1. PdKSb2 (No. 160): r²SCAN+rVV10 computed band gap in the presence of spin-orbit coupling 0.00 eV
2. Ga3Ni2Ca (No. 63): DFT-r2SCAN average Bader volume of Ca 14.4 Å3, average Bader volume of Ni 14.9 Å3, average Bader volume of Ga 17.6 Å3
3. NiZrAs (No. 194): DFT-r2SCAN interband ε2 at 3 eV 11, interband ε2 at 5 eV 10
4. In5MnLa (No. 123): DFT-r2SCAN magnetic moment 0.0 Bohr magnetons per atom
5. titanium oxybromide (No. 59): r²SCAN+U+rVV10 shifted to the HSE06 gap a-axis refractive index at 589 nm 2.15, refractive index at 589 nm for light polarized along b 2.11, index of refraction for c-polarized light (589 nm) 2.10
6. GaV2Ta (No. 123): DFT-r2SCAN elastic stiffness constant C11 272 GPa, elastic stiffness constant C12 44.0 GPa, elastic stiffness constant C13 113 GPa, elastic stiffness constant C33 205 GPa, elastic stiffness constant C44 126 GPa, elastic stiffness constant C66 64.8 GPa
7. PuBa2K3O6 (No. 12): r²SCAN+U magnetic moment 0.2 Bohr magnetons per atom
8. CrSbPoO6 (No. 163): r²SCAN+U number of electrons in occupied 6p states per Po atom 1.6, occupied Po 6p band centre relative to the VBM -5.33 eV, number of electrons in occupied 2p states per O atom 5.0, occupied O 2p band centre relative to the VBM -3.28 eV